Computed values

| compound | symmetry | system | theory | remark | result |
|---|---|---|---|---|---|
| Ca2Sb2S5 | P21/c, No. 14 | Li_{Ca}, crystallographic site 4e at (0.11, 0.22, 0.31), synthesis conditions most favoring the defect | r2SCAN+rVV10 with HSE06 band edges | - | formation energy with Fermi level at valence band top (charge +1) 1.04 eV; formation energy with Fermi level at valence band top (charge 0) 0.93 eV; formation energy with Fermi level at valence band top (charge -1) 0.96 eV |
| NaBa4Sb3O12 | Im-3m, No. 229 | K_{Ba} | r2SCAN with HSE06 band edges | further charges may be stable | unpaired electrons (charge 0) 1; unpaired electrons (charge -1) 0.00 |
| MgCN2 | R-3m, No. 166 | Sc_{Mg} | r2SCAN with HSE06 band edges | further charges may be stable | emission width at 300 K (hole capture at charge -1) 0.93 eV |
| TmAcWO6 | P312, No. 149 | Tm_{W} | DFT-HSE06 | 4f levels left out | transition level above valence band (0/-1) 0.77 eV; transition level below conduction band (0/-1) 3.91 eV; transition level above valence band (-1/-3) 1.81 eV; transition level below conduction band (-1/-3) 2.87 eV |
| Sc2PtCuGa4 | Amm2, No. 38 | (102) face, Sc-terminated, with Ga beneath | DFT-r2SCAN | - | work function 3.88 eV |
| chalcopyrite CuGaSe2 | - | Mg_{Ga} | r2SCAN with HSE06 band edges | - | transition level above valence band (0/-1) 0.05 eV; transition level below conduction band (0/-1) 1.30 eV |
| RbAgUS3 | Cmcm, No. 63 | (010) face, Rb-terminated, with 2 S beneath, from the bulk band edges | r2SCAN+rVV10 | - | electron affinity 2.10 eV |
| zinc-blende InSb | - | Zr_{In} | DFT-HSE06 | further charges may be stable | transition level above valence band (+1/0) 0.36 eV; transition level below conduction band (+1/0) 0.00 eV |
| SrGeO3 | Pm-3m, No. 221 | (100) face, GeO2-terminated, with SrO beneath, from the bulk band edges | DFT-HSE06 | - | ionization potential 7.39 eV |
| In0.375Ga0.625Se | R3m, No. 160 | random solid solution | r2SCAN+rVV10 | - | volume 26.4 Å³ per atom |
| CoCr2Se4 | C2/m, No. 12 | (100) face, Cr-terminated, with Se beneath, from the bulk band edges | DFT-HSE06 | - | electron affinity 5.62 eV |
| ordered Sn0.25Ge0.5Si0.25 | I-42d, No. 122 | (001) face, terminated by 2 Ge, with SnSi beneath, from the bulk band edges | DFT-HSE06 | - | ionization potential 4.72 eV |